First-principles data

In2O3 (Ia-3) with Sb on 1.56% of the In sites (4.8×10²⁰ cm⁻³), periodic array of neutral dopants, site beside 6 O, at the undoped r2SCAN lattice, no spin-orbit coupling by LAK on r2SCAN geometries (remark: the same calculation in HSE06 missed its lab check; the Fermi level is uncertain) -> E$_{F}$ − E$_{V}$ 2.976 eV, blue shift of the absorption edge 1.071 eV